Calculated properties

compound  symmetry  system  functional  near-Fermi-level density of states (DOS, window half-width ≈ 0.4 eV) [states/eV per atom]
AgCu7  P2/m  Au substituting for Cu (site 5 of 5), 1 in 28  r²SCAN+D3(BJ)-ATM  0.279
tetragonal YRu$_2$Ga$_2$B  P4/mmm, No. 123  Ir$_\text{Ru}$, 1/8 substitution  HISS  0.218
NbRhNi4  F-43m  -  BEEF-vdW  1.274
tetragonal Sc$_5$Ru$_4$Rh  P4/mmm, No. 123  Zr$_\text{Sc}$ (site 2 of 3), 1/20 substitution  GGA-PBEsol  0.746